{"formula": "GaAl6As5Sb2", "sg": "R3m, No. 160", "xc": "DFT-PBEsol", "B_0 [GPa]": 65}
{"formula": "TiRuIrGa", "sg": "F-43m, No. 216", "xc": "DFT (r2SCAN)", "B_0 [GPa]": 249}
{"formula": "K2TeBr4", "sg": "I4/mmm, No. 139", "xc": "DFT-PBEsol", "B_0 [GPa]": 11}
{"formula": "Be2Sn2P3Sb", "sg": "C2, No. 5", "xc": "DFT-PBEsol", "B_0 [GPa]": 70}